Computed values

* adsorbate-free Si(100) with tilted dimers in a p(2×2) arrangement, band of the symmetric Si-C stretch of CH3 bonded to Si (one mode per cell) at the reacting site after the step SiMe3(NMe2) → SiMe3* + NMe2*, 1.2 nm² cell: r2SCAN+rVV10 (remark: the product may have lower forms) harmonic vibrational frequency 621 cm^-1, ν̃_harm with H replaced by ²H 556 cm^-1
* low quartz (SiO2), substitutional carbon impurity at the silicon site next to a substitutional hafnium impurity at the silicon site, charge +1, C1 symmetry, local vibrational mode: the 2nd highest of 2: DFT-r2SCAN (remark: its lab check passed, but had no case like this) harmonic frequency 1466 cm^-1, ω_harm (¹²C → ¹³C at the defect's C) 1427 cm^-1